Computed values

rhombohedral Cu1 I4 Na3 (R-3m) (P = 1 GPa) was studied in HSEsol, where its computed E<sub>g</sub> equals 3.35 eV.

orthorhombic As5 Ta3 (Pmmm) was studied in PBE, where its computed E<sub>g</sub> equals 0.00 eV.

cubic Al3 As4 Ga1 (P-43m) was studied in GW (G0W0@PBE), where its computed E<sub>g</sub> equals 1.68 eV. In experiments on Ga0.25Al0.75As (alloy, F-43m), the band gap is 2.0 eV (300 K, indirect, Schottky barrier photoresponse).

orthorhombic Hf2 Mg3 O7 (Cmc2<sub>1</sub>) ((001) plane strained biaxially by +4.5%) was studied in PBE0@PBE, where its computed E<sub>g</sub> equals 6.09 eV.